Calculated properties

compound, symmetry, method, result
KCu2VBr8, P-1, r2SCAN+rVV10, average net Bader charge per K atom 0.87 e; average net Bader charge per Cu atom 0.71 e; average net Bader charge per V atom 1.70 e; average net Bader charge per Br atom -0.50 e
La6AsTe5, C2/m, r2SCAN+rVV10, average net Bader charge per La atom 1.52 e; average net Bader charge per As atom -1.92 e; average net Bader charge per Te atom -1.44 e
Cs2Li2BaBr6, C2/m, r2SCAN+rVV10, average net Bader charge per Cs atom 0.86 e; average net Bader charge per Li atom 0.89 e; average net Bader charge per Ba atom 1.56 e; average net Bader charge per Br atom -0.85 e
C10H10F2N2O4, P2_1, r2SCAN+rVV10, average net Bader charge per C atom 0.68 e; average net Bader charge per H atom 0.19 e; average net Bader charge per O atom -1.20 e; average net Bader charge per N atom -1.31 e; average net Bader charge per F atom -0.68 e
LaMnRuSi2, I-4m2, r2SCAN, average net Bader charge per La atom 1.51 e; average net Bader charge per Mn atom 0.41 e; average net Bader charge per Ru atom -0.95 e; average net Bader charge per Si atom -0.48 e
LuUCu4Si4, P4/mmm, r2SCAN, average net Bader charge per Lu atom 1.70 e; average net Bader charge per U atom 1.49 e; average net Bader charge per Cu atom -0.31 e; average net Bader charge per Si atom -0.49 e
NbIr2Zn, I4/mmm, r2SCAN, average net Bader charge per Nb atom 1.59 e; average net Bader charge per Ir atom -1.00 e; average net Bader charge per Zn atom 0.41 e
Cu8Ge2Si, Immm, r2SCAN, average net Bader charge per Cu atom 0.03 e; average net Bader charge per Ge atom -0.16 e; average net Bader charge per Si atom 0.07 e